Computed values

With DFT-LDA, we obtain for LiScBi2O7 (C2) (remark: without LO-TO splitting) a top zone-centre optical mode of 617 1/cm. With SevenNet-0+D3(BJ) (machine-learned potential), we obtain for ordered ScIn0.5Ga0.5O3 (P-6m2) (remark: without LO-TO splitting) a top zone-centre optical mode of 696 1/cm. With WC, we obtain for PbSnO3 (P4mm) (remark: without LO-TO splitting) a top zone-centre optical mode of 642 1/cm. With GFN1-xTB (tight binding), we obtain for ordered InP0.75Sb0.25 (Cm) (remark: without LO-TO splitting) a top zone-centre optical mode of 339 1/cm. With PET-OMat-S (machine-learned potential), we obtain for LaHg2 (P6/mmm) (remark: without LO-TO splitting) a top zone-centre optical mode of 109 1/cm. Calculations on antifluorite Be2C with DFT (PBEsol) (remark: without LO-TO splitting) yield a top zone-centre optical mode of 705 1/cm. With PET-OMat-S (machine-learned potential), we obtain for Pd2GeSi (Pmc21) (remark: without LO-TO splitting) a top zone-centre optical mode of 327 1/cm. Calculations on wurtzite CdSe (P63mc) (-1.5% uniaxial strain along [0001]) with PBE+D3 (remark: without LO-TO splitting) yield a top zone-centre optical mode of 189 1/cm.